{"compound": "monoclinic MgZnO2", "space_group": "No. 8", "method": "PBE0", "remark": "doubtful: it includes the strain energy of another functional's geometry", "energy relative to the P3m1 order [meV/atom]": -0.581}
{"compound": "TiTaNbC3", "space_group": "P-3m1", "system": "P-3m1 order with 33% unlike pairs", "method": "PBEsol", "remark": "doubtful: it includes the strain energy of another functional's geometry", "energy relative to the P3m1 order [meV/atom]": 0.469}